DFT results

optB88-vdW gives rock salt InN a calculated band gap of 0.0 eV. Experiment gives InN (phase not stated) a band gap of 0.7 eV (typical value).

HSE06@PBE predicts that triclinic LiAuS₂ (P-1) (P-1 ordering, 64% unlike pairs) has a calculated band gap of 1.8 eV.

r²SCAN+rVV10 gives monoclinic WPtS₂Se₂ (C2/m) (P = 1 GPa) a calculated band gap of 0.0 eV.

DFT-LDA predicts that PdTeSe (P21/c) (-0.8% uniaxial strain along [001]) has a calculated band gap of 0.0 eV.

DFT (r2SCAN) predicts that Ge2SiC (Cm) (+4.5% uniaxial strain along [001]) has a calculated band gap of 0.0 eV.

revTPSS predicts that rhombohedral Li₄Fe₃NiO₈ (R-3m) ((0001) biaxial strain, ε = -3.6%) has a calculated band gap of 0.0 eV.

DFT (PBEsol) predicts that NiAs-type CoS (in the CrS lattice) has a calculated band gap of 0.0 eV.

HSE06@PBE gives hexagonal GeSi₄C₇ (P-6) a calculated band gap of 0.8 eV.

PBE+D3(BJ) gives ZrSSe (P3m1) (-1.2% uniaxial strain along [11-20]) a calculated band gap of 0.3 eV. When ZrSSe (P-3m1) is measured, the band gap is 1.46 eV (single crystal, n-type, approximate).

HSE06@PBE predicts that hexagonal PbSi₂C₃ (P6₃mc) has a calculated band gap of 1.2 eV.

DFT (PBE) gives orthorhombic CdCoO₂ (Pmmm) a calculated band gap of 0.0 eV.

rVV10 predicts that orthorhombic AlB₃As₄ (Imm2) has a calculated band gap of 0.4 eV.

DFT (PBEsol) gives HfTa5C6 (P-3m1) (-2.4% uniaxial strain along [0001]) a calculated band gap of 0.0 eV.

hybrid DFT (HSE06) predicts that a freestanding sheet of VSSe (in-plane ε_xx = ε_yy = -0.5%) has a calculated band gap of 1.1 eV.

DFT (PBEsol) gives orthorhombic TiGe₃O₈ (Cmmm) a calculated band gap of 1.5 eV.

HSE06@PBE predicts that HfZrO4 (P-3m1) (+2.25% shear strain between [1-100] and [11-20]) has a calculated band gap of 6.0 eV.

GW (G0W0 from PBE) gives monoclinic GeSiN₂O (P2₁) a calculated band gap of 5.7 eV.

mBJ gives monoclinic Ge₃Si₃N₈ (C2) a calculated band gap of 4.2 eV.

hybrid DFT (HSE06) gives orthorhombic B₂NP (Pmm2) a calculated band gap of 1.1 eV.

HSE06@PBE predicts that triclinic HfZr₃S₈ (P1) has a calculated band gap of 1.8 eV.

PBE+D3(BJ) gives monoclinic Mg₅Cd₂O₇ (C2/m) ((001) biaxial strain, ε = -1%) a calculated band gap of 1.7 eV.

HSE06@PBE predicts that HfO2 (P6222) has a calculated band gap of 6.0 eV. In experiments on HfO2 (phase not stated), the band gap is 6.0 eV (gate oxide).

DFT (PBEsol) predicts that trigonal CrHf₄NbN₆ (P-3m1) (-1.2% [0001] uniaxial strain) has a calculated band gap of 0.0 eV.

hybrid DFT (HSE06) predicts that GaInAsSb (P3m1) has a calculated band gap of 0.4 eV.